Simulation summary

AuPd3Sn, film with its surfaces parallel to the (001) planes, thickness ≈ 9 Å, indices referred to the ordered cell, Ag substituted for the outermost Sn by PBEsol → density of states N(E) averaged over approximately E_F ± 0.2 eV 0.466 states/eV per atom
GeS2 (germanium disulfide) (Pc) by DD-RSH-CAM → calculated largest energy gap near the Fermi level 4.388 eV, calculated energy of the lowest unoccupied state relative to the highest occupied state 4.388 eV; vs experimental value: GeS2 (phase not stated): band gap = 3.4 eV
AuTa, film with its surfaces parallel to the (101) planes, ~12 Å thick ({111} of the parent cubic lattice), outermost Ta replaced by Nb by r2SCAN → density of states N(E) averaged over approximately E_F ± 0.2 eV 0.756 states/eV per atom
Ge2LaMnNb (I-4m2), (100) facet, 4.0-Å-thick slab by HSE06 (remark: doubtful: it includes the strain energy of another functional's geometry) → E_surf 1.66 J/m²
gamma-TiAl (P4/mmm), In substituting for Al, 1 in 16 by r2SCAN → density of states N(E) averaged over approximately E_F ± 0.4 eV 0.797 states/eV per atom
TaMo3Se4Te4 (P1), neutral Te-on-Se antisite (site 2 of 4), 24-atom cell, from the pure elements by HSE06 (remark: doubtful: it includes the strain energy of another functional's geometry) → defect formation energy 0.70 eV
EuInPt4 (F-43m), lanthanum-for-europium substitution, 1/4 substitution by r2SCAN → density of states N(E) averaged over approximately E_F ± 0.4 eV 1.118 states/eV per atom, spin polarization around the Fermi energy 67.96 %, total spin moment per cell 20.04 μ_B, maximum spin magnetic moment on a single atom 6.725 μ_B
Cu2Y3 (Cmmm), (110) facet, 4.2-Å-thick slab by HSE06 → density of states N(E) averaged over approximately E_F ± 0.2 eV 0.555 states/eV per atom
ordered LaAl0.25Ga0.75 (C2/m) by r2SCAN → ΔE_f -0.62 eV atom⁻¹
Al2Cu3Hf2Ni (P3m1), (11-20) facet, 10.4-Å-thick slab by r2SCAN → density of states N(E) averaged over approximately E_F ± 0.2 eV 0.537 states/eV per atom
ZrTe3 (zirconium tritelluride) (P2_1/m), iodine-for-tellurium substitution (site 1 of 3), 1/24 substitution by vdW-DF3-opt1 → density of states N(E) averaged over approximately E_F ± 0.4 eV 0.321 states/eV per atom
Bi3SbSe3Te3 (Cm), tin-for-bismuth substitution (site 1 of 3), 1/12 substitution by rVV10 → substitutional energy 0.20 eV
Ag3Pd12V (P4/mmm) by PBEsol → density of states N(E) averaged over approximately E_F ± 0.4 eV 0.992 states/eV per atom
Al5In3P6Sb2 (Cm), neutral copper in an interstitial position, 48-atom supercell, referenced to the pure elements by mBEEF (remark: doubtful: it includes the strain energy of another functional's geometry) → defect formation energy 1.24 eV
Sc14HfTi (Amm2), neutral Sc vacancy (site 1 of 7), 32-atom cell, from the pure elements by PBEsol → defect formation energy 1.82 eV
IrSiTi (P31m), manganese-for-titanium substitution, 1/9 substitution by r2SCAN+rVV10 → density of states N(E) averaged over approximately E_F ± 0.4 eV 0.563 states/eV per atom, spin polarization around the Fermi energy -1.39 %, total spin moment per cell 3.365 μ_B, maximum spin magnetic moment on a single atom 3.811 μ_B